With r2SCAN meta-GGA, we obtain for trigonal Cs3RbK2As2 (P3m1, #156) a direction-averaged hole mass m<sub>h</sub> (harmonic mean) of 1.589 m₀.
Calculations on triclinic Rb2TeSeS4 (P1, #1) with mTASK yield a direction-averaged hole mass m<sub>h</sub> (harmonic mean) of 1.413 m₀.